Simulation summary

AlVO4 (aluminum vanadate) (space group P-1), Al-on-vanadium antisite, 2i site at (0.2, 0.1, 0.84) by DD-RSH-CAM → transition level ε(−/2−) measured from the VBM 3.70 eV, transition level ε(−/2−) measured down from the CBM 2.92 eV
Au1 N1 Sr2 (space group Cmcm), neutral missing Au atom, under gold-rich conditions by r2SCAN → defect formation energy 0.68 eV
SrGa2Se4 (strontium selenogallate) (space group Cccm), (010) face, a half layer of Sr termination above Se by r2SCAN+rVV10 → mean in-plane tensile surface stress -0.2 N/m
Ru0.25Re0.75 (space group P63/mmc), chemically disordered alloy by r2SCAN → mean nearest-neighbour Ru–Ru distance 2.71 Å, mean Ru–Re NN distance 2.73 Å, mean nearest-neighbour Re–Re distance 2.74 Å
PaTiCl6 (space group C2/m) by r2SCAN+U+rVV10 → monolayer electron affinity χ 4.17 eV, net magnetisation M of the isolated layer 3 μB per formula unit, layer thickness between outermost atomic planes 3.59 Å, interlayer d-spacing of the bulk 5.50 Å, shortest interatomic distance between layers 3.69 Å
GaVO4 (gallium vanadate) (space group Cmcm), Ga-site Si, at the chemical potential limit most favorable to the defect by r2SCAN with HSE06 band edges (remark: further charges may be stable) → formation energy at the VBM for charge state +1 -1.54 eV, formation energy at the VBM for charge state 0 2.31 eV
orthorhombic antimony selenide (space group Pnma), Sb-on-Se antisite, Wyckoff 4c, x = 0.11, y = 0.25, z = 0.96, in the chemical potential limit that most favors the defect by r2SCAN+rVV10 with HSE06 band edges (remark: The perfect crystal gains by a distortion that a defect or a carrier set off in another calculation, so it is probably unstable at 0 K, and these numbers are for the undistorted form) → defect formation energy at mid-gap 1.26 eV
H2 Mg3 O12 Si4 (space group P-1) by HSE06 → theoretical band gap of the monolayer 7.40 eV
ZnTa2O6 (zinc tantalate) (space group P42/mnm), (100) face, 3 O termination above ZnTa2, from the bulk band edges by HSE06 → EA 4.22 eV
LiCa3OsO6 (space group R-3c), (10-11) surface, ending in half a plane of LiCa over O by r2SCAN → depth of empty surface states below the conduction band minimum 0.25 eV, mean in-plane tensile surface stress -1.0 N/m
Ba4 O10 Pt1 Ti2 (space group Cmce), Pt-on-Ba antisite, 8f site at (0, 0.23, 0.1) by HSE06 → transition level ε(+/0) measured from the VBM 0.90 eV, transition level ε(+/0) measured down from the CBM 2.80 eV, transition level ε(0/2−) measured from the VBM 2.25 eV, transition level ε(0/2−) measured down from the CBM 1.45 eV
Ti2ZnC MAX phase by r2SCAN → closest Ti–C contact distance 2.10 Å, closest Ti–Zn contact distance 2.86 Å
corundum (alumina), complex formed by O-site Cl and a missing Al atom by PBE0 (remark: Cl_O–v_Al can rearrange into a lower defect) → transition level ε(+/0) measured from the VBM 1.69 eV, transition level ε(0/−) measured from the VBM 2.09 eV, transition level ε(−/2−) measured from the VBM 2.45 eV
(Sb0.875Cr0.125)2S3 (space group P1), chemically disordered alloy by r2SCAN+rVV10 (remark: The cell didn't keep the structure that is given, since its atoms moved up to 1.2 Å from their sites, so its values are those of a distorted form) → formation energy from the elements -0.36 eV atom⁻¹
O6 Sc3 Y1 (space group P21/m), native Sc interstitial by r2SCAN with HSE06 band edges (remark: further charges may be stable) → transition level ε(3+/2+) measured from the VBM 3.31 eV, transition level ε(3+/2+) measured down from the CBM 0.96 eV
hexagonal La2O2S (space group P-3m1) by r2SCAN → closest La–O contact distance 2.42 Å, closest La–S contact distance 3.05 Å
zinc blende ZnS, S-site H, at the chemical potential limit most favorable to the defect by r2SCAN with HSE06 band edges → formation energy at the VBM for charge state +1 0.38 eV, formation energy at the VBM for charge state -1 5.33 eV, formation energy at the VBM for charge state -2 9.19 eV, formation energy at the VBM for charge state -3 12.90 eV
alpha-BaZn2As2 (space group Pnma), Fe on Zn's site, site 4c at 0.1 0.25 0.05 by r2SCAN with HSE06 band edges (remark: further charges may be stable) → PL FWHM (300 K, hole capture, initial charge -1) 0.22 eV
Bi5O7(NO3) (space group P21/c), Zr on Bi's site, site 4e at 0.35 0.69 0.91, in equilibrium with the phases into which the crystal would decompose by r2SCAN with HSE06 band edges (remark: further charges may be stable) → defect formation energy at mid-gap 1.62 eV
Au4 In1 (space group C2/m), (20-1) face, In termination above Au and, on the other side, Au termination above Au and Au by r2SCAN → average surface energy 0.93 J m-2, mean tensile surface stress averaged over in-plane directions 1.3 N/m
CdInPS (space group R3m), neutral S vacancy, S-rich by r2SCAN+rVV10 → formation energy without structural relaxation 3.70 eV, change in total magnetization 0.0 μ_B
S2 Se1 Zn3 (space group Cc), interstitial H, at the chemical potential limit most favorable to the defect by r2SCAN with HSE06 band edges → defect formation energy at mid-gap 2.10 eV
AsSe (arsenic monoselenide) (space group Pmma) by r2SCAN+rVV10 → work function W of the 2D sheet 4.59 eV, layer thickness between outermost atomic planes 3.50 Å, interlayer d-spacing of the bulk 6.25 Å, shortest interatomic distance between layers 3.85 Å
Cd1 Li2 O4 Si1 (space group Pmn21), (120) face, Li termination above CdO, O and LiO2, from the bulk band edges by HSE06 → EA 2.19 eV